Simulation summary

Compound & Space group & Method & Bulk modulus [GPa] \\
\hline
InAlCrF6 & C2 & r²SCAN+U & 35 \\
lutetium bismuth oxide (Lu$_{3}$BiO$_{3}$) & C2/m, No. 12 & r2SCAN & 112 \\
holmium aluminum silicide (Ho$_{2}$AlSi$_{2}$) & Immm, No. 71 & r2SCAN & 96 \\
Ca$_{2}$AgAu intermetallic & Pmc2$_{1}$, No. 26 & r2SCAN & 46 \\
C$_{12}$H$_{32}$Cl$_{2}$MgN$_{4}$O$_{6}$ & P$\bar{1}$, No. 2 & r²SCAN+rVV10 & 14 \\
Y6In2O & Fm-3m & r2SCAN & 65 \\
Y$_{2}$Mn$_{2}$GeSiC & Cm, No. 8 & r2SCAN & 97 \\
Nb3Mo3Si2 & R32 & r2SCAN & 227 \\
C18H19N & C2 & r²SCAN+rVV10 & 11 \\
Sc$_{2}$Co$_{2}$Zn intermetallic & Immm, No. 71 & r2SCAN & 110 \\
BaSr(SeO$_{4}$)$_{2}$ & R$\bar{3}$, No. 148 & r2SCAN & 45 \\
strontium iron iridium oxide (SrFeIrO$_{6}$) & P312, No. 149 & r²SCAN+U & 99 \\
Cu$_{2}$HfTe$_{2}$S & C2/m, No. 12 & r2SCAN & 50 \\
SrAg2SiSe2S2 & C2 & r2SCAN & 44 \\
hexagonal Mg$_{3}$BN$_{3}$ & - & r2SCAN & 108 \\
MnAs$_{2}$S$_{4}$ & C2/m, No. 12 & r²SCAN+rVV10 & 29 \\
europium gold germanide (EuAuGe) & Imm2, No. 44 & r2SCAN & 72 \\
Ca$_{3}$OSe$_{2}$ & C2/c, No. 15 & r2SCAN & 52 \\
Ba$_{2}$Ag$_{3}$InGa$_{4}$ intermetallic & P$\bar{4}$m2, No. 115 & r2SCAN & 54 \\
InAlTeO6 & P-31c & r2SCAN & 180 \\
barium cobalt iridium oxide (Ba$_{2}$CoIr$_{3}$O$_{12}$) & C2/m, No. 12 & r²SCAN+U & 113 \\
ordered MnAs$_{0.25}$P$_{0.75}$ & Pmm2, No. 25 & r2SCAN & 68 \\
strontium nickel zinc phosphide (Sr$_{2}$NiZn$_{2}$P$_{3}$) & P6$_{3}$/mmc, No. 194 & r2SCAN & 75 \\
Sr2CrTiO6 & C2/m & r²SCAN+U & 188 \\
lanthanum cobalt rhodium arsenide (La$_{2}$Co$_{3}$RhAs$_{4}$) & P$\bar{4}$m2, No. 115 & r2SCAN & 131 \\
LaPtGa$_{2}$Al intermetallic & Imm2, No. 44 & r2SCAN & 98 \\
NbMo$_{6}$ intermetallic & R$\bar{3}$m, No. 166 & r2SCAN & 258 \\
Zn4Ta2O9 & P-3c1 & r2SCAN & 178 \\
SrCo$_{2}$Ga intermetallic & P6$_{3}$/mmc, No. 194 & r2SCAN & 73 \\
Pt3Cu2Zn4 & C2/m & r2SCAN & 171 \\
Ag2CuSn & P4/mmm & r2SCAN & 98 \\
ScPd$_{9}$Bi$_{2}$ intermetallic & P4/mmm, No. 123 & r2SCAN & 147 \\